Computed values

cubic LaMg₃ in Fm3̄m, r2SCAN-relaxed structure / LAK / ballistic conductance per unit area across the (001) plane: 0.399 ×10¹⁵ S/m² / ballistic conductance per unit area across the (110) plane: 0.422 ×10¹⁵ S/m² / ballistic conductance per unit area across the (111) plane: 0.433 ×10¹⁵ S/m²
CHC adsorbed on Ir(111) precovered with 3.9 O per nm², 1.03 nm² cell / rev-vdW-DF2 / smallest bond length between C of the adsorbate and Ir of the surface: 1.91 Å / C–C bond length in the adsorbate: 1.35 Å / length of the C–H bond in the adsorbed state: 1.09 Å
a-LaAlO₃, reaction La-O + H2O → La-OH + H-O of one molecule with one La-O bond, average of 3 typical bonds / r²SCAN on r²SCAN+rVV10 geometries (remark: the same calculation in r2SCAN+rVV10 missed its lab check on reaction energies; a learned potential made the glass; the search is unsure in glasses with a metal; many such bonds gave no path; at some sites the attacked bond doesn't fully break; at some sites it includes a lasting rearrangement of the glass) / energy change on reaction, starting from the free gas and the gas-free glass (negative when favoured): -0.12 eV
α-cristobalite SiO2(101) with 4.9 single silanols per nm², etch step (*O)3TiF + HF(g) → (*O)2TiF2···*OH (HF adding across the Ti-O back bond; Ti in place of the reacting Si atom), 1.63 nm² cell / r²SCAN+rVV10 / zero-point energy correction to the barrier relative to the adsorbed reactant: -0.07 eV / ZPE correction to E_TS (referenced to the separated reactants): 0.01 eV / ZPE(adsorbed reactant state) − ZPE(separated reactants): 0.08 eV / ZPE correction to the reaction energy (separated reactants → product): 0.11 eV
free-standing (001) slab of polar orthorhombic (Pca21) HfO₂ with 6 cation layers, polar c axis, 1×2 supercell, 2 OH⁻ adsorbed on the positive surface and as many H⁺ on the negative, 2 Lu substituting for Hf and 1 O vacancy, all per 52 Å² cell, dopants in the central layers / LDA on r²SCAN+rVV10 geometries (remark: not checked against measurements) / solution energy (taking up bixbyite Lu2O3 and giving off monoclinic HfO2): -0.131 eV per Lu
N dangling bond (back-bonded to two Si) near the nitrided SiO₂/Si(001) interface, 1.9 Å into the amorphous SiO2 from interface 2, total charge +1, reaction: N-H → bare N + H in a nearby bond / HSE06 + transition-state theory with a kT/h prefactor (remark: one path at one site in one model; a carrier stays in the bands, so the reacting atoms have another charge; not checked against measurements) / log10(k_f/s⁻¹) with zero-point energy correction at 125 °C: -34.1 / log10(k_f/s⁻¹) with zero-point energy correction at 400 °C: -14.7 / common logarithm of the zero-point-corrected back-reaction rate in s⁻¹ at 125 °C: 4.3 / common logarithm of the zero-point-corrected back-reaction rate in s⁻¹ at 400 °C: 8.1
F- and NH-containing amorphous Si₃N₄ after atomic rearrangement, recoil ejection of N from the surface, momentum imparted along the outward normal to N lying 1.35 Å below the uppermost atom and held to the surface by 3 N-Si bonds, 1.16 nm² surface cell at 0 K / r²SCAN molecular dynamics (remark: not checked against measurements; a learned potential made the glass) / minimum recoil energy for ejection: 10.9 eV / threshold recoil energy as a multiple of the removal energy without relaxation: 1.14
a-Ta₂O₅, reaction Ta-O + NH3 → Ta-NH2 + H-O of one molecule with one Ta-O bond, lowest among the bonds of this kind examined / rev-vdW-DF2 on r²SCAN+rVV10 geometries (remark: barely checked against measurements; a learned potential made the glass; probably about 0.2 eV too low, to judge by coupled cluster on molecules; the search is unsure in glasses with a metal; the attacked bond doesn't fully break; includes a lasting rearrangement of the glass; a higher saddle may lie on the way) / barrier height ΔE‡ relative to the infinitely separated molecule and glass: 0.17 eV
anatase TiO2, (100) film at -3% biaxial strain, space group Imma, the ideal anatase cell's axes, single domain at 0 K and fixed strain / r²SCAN+rVV10 with PBEsol's Born charges and ε∞ (remark: this method missed its lab check; its symmetry isn't settled) / average static dielectric constant: 51.7 / static k value in the film thickness direction: 96.1 / static dielectric constant along a: 96.1 / ε_b(0): 36.1 / static ε_r along c: 23.0
splitting of chemisorbed WOI into adsorbed WI and an oxygen adatom on Si-terminated WSi₂(112) with the tetragonal structure / harmonic transition-state theory on optB88-vdW//rev-vdW-DF2 (remark: the same calculation in rev-vdW-DF2 missed its lab check on barriers; the surface itself rearranges; the saddle has no imaginary mode on a rigid slab; the barrier may be too low, as DFT didn't follow the whole path) / log10 k_b (s⁻¹ per site, unit coverages) at 300 °C: 3.3
gas-phase dissociative ionization e⁻ + InHMeCl → InHMe + Cl⁺ + 2 e⁻ / B2GP-PLYP-D3(BJ)//ωB97X-D3(BJ) (remark: not checked against measurements) / 0 K thermochemical threshold energy: 17.13 eV
thermal ALD cycle RuH₂(PF₃)₄ / purge / (CH₃)₂NNH₂ / purge for Ru on Ru(0001), doses: 10 Pa for 2 s then 100 Pa for 10 s, with 5 s purges / a mean-field microkinetic model on r²SCAN+rVV10//rev-vdW-DF2 (worse than guessing on published processes) (remark: this model missed its lab check; no growth of Ru, with solid C favoured; that may be false, as this functional puts deposition too far uphill) / net growth per cycle (GPC) of Ru at 100 °C: 0.00 atoms/nm²
SbEt3 adsorbed on bare Cu(111), coverage 0.67 per nm², intact / r²SCAN+rVV10 (remark: this method missed its lab check) / ΔE_ads (negative means binding): -1.94 eV
bond scission in CHNH* yielding HCN* + H* on hexagonal MoSi₂(101̄1) terminated by Si atoms / r²SCAN+rVV10//rev-vdW-DF2 (remark: not checked against measurements) / reaction energy with each species adsorbed separately: -0.07 eV
Mo bicrystal (bcc) with C interstitial at its asymmetric Σ27 (1 4̄ 1)/(1̄1 4̄ 5) boundary, 35.4°, site at rank 43 of 67 in descending stability according to a machine-learned interatomic potential, solute atoms per area 0.79 nm⁻² / RPBE (remark: not checked against measurements) / segregation energy relative to the most stable bulk Mo site (negative = bound): -0.61 eV
clean Si(001)-2×1, band of the Si-H stretch of SiH bonded to three Si (one mode per cell) at the reacting site after the step H2O(g) → OH* + H* (at the two atoms of one dimer (bare Si and bare Si)), 2.4 nm² cell / rev-vdW-DF2 (remark: the product may have lower forms) / harmonic normal-mode frequency: 2084 1/cm